DFT results

Q: What does r2SCAN meta-GGA give for cubic lithium hafnium nitride (LiHf3N4) (#217)?
A: The volumetric mass density is 10.94 g cm⁻³, the energy above the convex hull of competing phases is 32 meV/atom, the cohesive energy Ec is 6.77 eV per atom and the DOS at the Fermi level is 0.21 per eV per atom.

Task: estimate the rev-vdW-DF2 result for tetragonal zinc indium tin arsenide (ZnIn2SnAs4) (#82).
Answer: volumetric mass density 5.42 g cm⁻³ and energy above the convex hull of competing phases 2 meV/atom